We ran PBEsol on HSE06 geometries on Si on Zn's site next to a vacancy of Zn in wurtzite ZnO (P63mc) (charge +1, spin 1/2, about C1 symmetry, nucleus: Zn with 4 O at 1.97 to 1.98 Å, 3.56 Å from the atom with the most spin) (remark: the isotropic part lacks core polarization) and found that its isotropic hyperfine coupling constant of ⁶⁷Zn is -3.53 MHz and its b(⁶⁷Zn) (hyperfine convention A∥ = a + 2b) is -0.56 MHz. We ran hybrid DFT (HSE06) on Co on Ga's site in InGaZnO4 (P2/m) (Ga and Zn ordered in rows, charge 0, spin 2, about Cs symmetry, nucleus: Zn with 4 O at 1.98 to 2.01 Å, 3.34 Å from the atom with the most spin, mean of 2 alike) (remark: the isotropic part lacks core polarization) and found that its isotropic hyperfine coupling constant of ⁶⁷Zn is 0.80 MHz and its b(⁶⁷Zn) (hyperfine convention A∥ = a + 2b) is 0.28 MHz.